DFT results

Compound, Case, Functional, Remark, Thermochemical threshold energy at 0 K [eV]
gas-phase dissociative ionization e⁻ + GaH(OMe) → GaH⁺ + OCH3 + 2 e⁻, -, PBE0-D3(BJ)//ωB97X-D3(BJ), not checked against measurements, 10.61
dissociative electron attachment to gas-phase AcOH forming OH⁻ and CH3CO, parent molecule: acetic acid, ωB97M-V//ωB97X-D3(BJ), not checked against measurements, 2.95
formation of the ZrCl3(C2H4)⁺/Cl⁻ ion pair in electron collisions with free ZrCl4(C2H4) molecules, -, ωB97M-V//ωB97X-D3(BJ), not checked against measurements, 7.63
the gas-phase dissociative electron attachment e⁻ + CoF(OH) → Co(OH)⁻ + F, -, r²SCAN-D4//ωB97X-D3(BJ), not checked against measurements, 4.22